| formula | symmetry | case | theory | remark | result |
|---|---|---|---|---|---|
| YGa (010) surface | Cmcm, no. 63 | top layer Y, then Ga | DFT (r2SCAN) | - | specific surface energy 0.85 J m⁻² |
| LaTa$_{3}$O$_{9}$ | Pnma, no. 62 | N replacing O (NO), Wyckoff position 8d at (0.03, 0.03, 0.16) | r²SCAN with HSE06 band edges | - | E(+3/+2) - E$_{VBM}$ 0.93 eV; E$_{CBM}$ - E(+3/+2) 3.37 eV |
| β-NaGaO$_{2}$ | - | Ga vacancy (VGa), defect formation energy minimized over growth conditions | r²SCAN with HSE06 band edges | further charges may be stable | formation energy (E$_{F}$ = E$_{g}$/2) 5.02 eV |
| ErBi$_{2}$O$_{4}$Cl | P4/mmm, no. 123 | Cl vacancy (VCl) | hybrid DFT (HSE06) | 4f levels left out | E(+1/0) - E$_{VBM}$ 2.45 eV; E$_{CBM}$ - E(+1/0) 0.00 eV |
| LaPt$_{2}$Si$_{2}$ (100) surface | P4/nmm, no. 129 | top layer LaPt$_{2}$Si$_{2}$, then LaPt$_{2}$Si$_{2}$ | DFT (r2SCAN) | - | specific surface energy 1.27 J m⁻² |
| beta-Ga$_{2}$O$_{3}$ | - | interstitial Co (Co$_{i}$) | r²SCAN with HSE06 band edges | further charges may be stable | photoluminescence linewidth at room temperature for recombination of a conduction-band electron with the defect in charge state +3 0.62 eV |
| 2H delafossite AgAlO$_{2}$ | - | neutral Ag vacancy (VAg), Ag-rich limit | DFT (r2SCAN) | - | defect formation energy (no ionic relaxation) 1.79 eV |
| Ba$_{3}$(BO$_{3}$)As | P6$_{3}$/mmc, no. 194 | K replacing Ba (KBa), Wyckoff 4f, x = 1/3, y = 2/3, z = 0.6 | hybrid DFT (HSE06) | further charges may be stable | E(0/-1) - E$_{VBM}$ 0.05 eV; E$_{CBM}$ - E(0/-1) 2.25 eV |